Simulation summary

trigonal Hg3STe2 in P-3m1, no. 164 | PBEsol | average volume per atom 24.8 Å3/atom
trigonal ordered In0.75Ga0.25Se0.75S0.25 in P3m1, no. 156, -0.75% (0001) biaxial strain | SevenNet-l3i5+D3(BJ) (machine-learned potential) | average volume per atom 27.3 Å3/atom
monoclinic PbPdCo2O4 in P2/m, no. 10 | PBE | average volume per atom 12.0 Å3/atom
CsCl-type RuSi in Pm-3m, no. 221 | r2SCAN | average volume per atom 12.4 Å3/atom